We ran HSE06 on ZnCdHgF6 (space group No. 163) and found that its calculated smallest valence-to-conduction band separation at the same k-point is 4.06 eV, its calculated E_g (with SOC) is 3.90 eV and its calculated spin-orbit-corrected direct band-gap energy is 3.90 eV. When In2SrSe4 (space group No. 70) is calculated with r2SCAN+rVV10, the average electron effective mass is 0.23 mₑ. When MgCr3S6O24 (space group No. 1) is calculated with r2SCAN+U, the calculated band-gap energy is 0.19 eV. When Zn8Cu4Hf (space group No. 139) is calculated with r²SCAN, the hafnium 5d occupation number per atom is 3.8, the DOS-weighted average of E − E_F over occupied Hf 5d states is -2.03 eV, the copper 3d occupation number per atom is 9.8, the DOS-weighted average of E − E_F over occupied Cu 3d states is -3.42 eV, the zinc 3d occupation number per atom is 10 and the DOS-weighted average of E − E_F over occupied Zn 3d states is -7.57 eV.